Calculated properties

When oxygen on a monolayer of Ni on Rh on Ni(111) is calculated with PET-MAD (a learned potential), the O adsorption energy at 1/4 ML is -3.94 eV, the O adsorption energy from 1/4 to 1/2 ML is -2.73 eV, the O adsorption energy from 1/2 to 1 ML is -0.634 eV and the upright O vibration at 1/4 ML is 554 cm⁻¹. We ran PET-MAD (a learned potential) on a Σ9(221) grain boundary in Cu with S for its roomy atom and found that its segregation energy per defect is -0.0848 eV and its excess volume is 0.985 Å. When O on the Ru(0001)-supported Ni monolayer with an interlayer of Os (slab strained by -2.5%) is calculated with PET-MAD (a learned potential), the O adsorption energy at 1/4 ML is -3.60 eV, the O adsorption energy from 1/4 to 1/2 ML is -3.00 eV, the O adsorption energy from 1/2 to 1 ML is -1.80 eV and the upright O vibration at 1/4 ML is 462 cm⁻¹. When B for Si in plane 4 (site 2, with 4 Si as neighbours) at a contact of amorphous Hf0.50Si0.50 on Si, sample 1 is calculated with r2SCAN, the volume added by the dopant is -10.7 Å³, the energy left once the dopant is taken out is 0.00070 eV and the volume change left once the dopant is taken out, in size is 0.19 Å³. We ran HSE06 (VASP) on O-covered Tc(0001) and found that its O adsorption energy at 1/4 ML is -3.66 eV, its O adsorption energy from 1/4 to 1/2 ML is -3.45 eV, its O adsorption energy from 1/2 to 1 ML is -3.04 eV and its change in work function at 1/4 ML is 0.20 eV. When a Σ17(530) grain boundary in W (structure 2) with B at interstitial sites 1 and 2 is calculated with PET-MAD (a learned potential), the segregation energy per defect is -3.51 eV, the boundary energy is -1.27 J/m² and the excess volume is 0.542 Å. We ran HSE06 with spin–orbit coupling on Al for Ge in plane 1 (site 3, with 2 Ti, 1 Ge and 2 Si as neighbours) at a contact of amorphous Ti0.33(Si,Ge)0.67 on Si0.5Ge0.5, sample 3 and found that its segregation energy from the bulk is -0.784 eV and its shift of the electron barrier is 0.280 eV. We ran the mean of r²SCAN and BEEF-vdW on O adsorbed on monolayer Nb on Mo(110) and found that its O adsorption energy at 1/4 ML is -4.79 eV, its O adsorption energy from 1/4 to 1/2 ML is -4.30 eV, its O adsorption energy from 1/2 to 1 ML is -3.48 eV, its change in work function at 1/4 ML is -0.047 eV, its upright O vibration at 1/4 ML is 497 cm⁻¹ and its energy of swapping the top two layers under oxygen is 0.35 eV/atom. We ran PET-MAD (a learned potential) on oxygen on +3%-strained Al_ML/Ru(0001) and found that its O adsorption energy at 1/4 ML is -5.25 eV, its O adsorption energy from 1/4 to 1/2 ML is -5.34 eV, its O adsorption energy from 1/2 to 1 ML is -6.04 eV and its upright O vibration at 1/4 ML is 387 cm⁻¹. When O2 on Be(0001), with oxygen at 1/2 ML is calculated with BEEF-vdW (VASP), the O2 dissociation barrier is 0.00 eV, the O2 dissociative adsorption energy is -12.2 eV and the work function before O2 arrives is 3.83 eV. When O-covered Ru(0001) prepared by dosing 15 L of O<sub>2</sub> at 400 K is calculated with the mean of r²SCAN and BEEF-vdW, the adsorption energy of the last O atoms is -1.92 eV and the mean O adsorption energy is -2.47 eV. When S migration along the Si³⁺-O-Si³⁺ bridge at the Si(110)/SiO<sub>2</sub> interface (model C, site 24, Si-O-Si bond angle 141°) is calculated with PET-MAD (a learned potential), the energy change in the hop is 0.428 eV and the migration barrier is 0.511 eV.